First-principles data

ωB97M-V/SMD//B3LYP-D4 with no outer waters run on aqueous [Ag(SO4)(H2O)3]⁻, distorted tetrahedral, singlet, ligand bound by 1 sulfuryl O; ligand, in any protonation state: sulfate (remark: a structure keeps a stray imaginary mode) finished: Ag charge in Knizia's intrinsic atomic orbital scheme = 0.76 e, total IAO charge on coordinated SO4 = -1.74 e, mean IAO partial charge on the H₂O ligands = -0.01 e, highest IAO charge on any H atom = 0.430 e
ωB97M-V/SMD//B3LYP-D4 with no outer waters run on aqueous [Ag(C2H3N3)(H2O)2]⁺, distorted T-shaped, singlet, ligand bound by 1 ring N, protonated at ring N; ligand, in any protonation state: 1,2,4-triazole finished: Ag charge in Knizia's intrinsic atomic orbital scheme = 0.73 e, intrinsic atomic orbital charge on the 1,2,4-triazole ligand = 0.15 e, mean IAO partial charge on the H₂O ligands = 0.06 e, highest IAO charge on any H atom = 0.434 e